Crystal & Space group & Case & Theory & Remark & Result \\
\hline
CdBeTe$_2$ & Pmc2$_1$, No. 26 & (110)-oriented surface, CdBeTe-terminated, with Te beneath & r2SCAN+rVV10 & - & outward relaxation of surface Be atoms relative to the slab center -0.67 Å; outward relaxation of surface Cd atoms relative to the slab center -0.55 Å; outward relaxation of surface Te atoms relative to the slab center 0.06 Å \\
Ba$_3$Si$_4$P$_6$ & P2$_1$/m, No. 11 & Se incorporated on the P sublattice (SeP), Wyckoff 2e, x = 0.1, y = 0.25, z = 0.41 & DFT-HSE06 & - & donor level (+1/0) above E$_v$ 1.08 eV; donor ionization energy (+1/0) 0.00 eV \\
HfO2 & Pca21 & La on Hf's site next to Ta on Hf's site & PBE0 & the host may rearrange around La_Hf–Ta_Hf(+2); the host may rearrange around La_Hf(+1) & binding energy of the complex ((La$_{\mathrm{Hf}}$–Ta$_{\mathrm{Hf}}$)$^{+2}$ formed from La$_{\mathrm{Hf}}^{+1}$ + Ta$_{\mathrm{Hf}}^{+1}$, positive if bound) 0.03 eV \\
SrZrF6 & Cmme & interstitial Zr & r2SCAN with HSE06 band edges & further charges may be stable & donor level (+1/0) above E$_v$ 7.23 eV; donor ionization energy (+1/0) 1.49 eV \\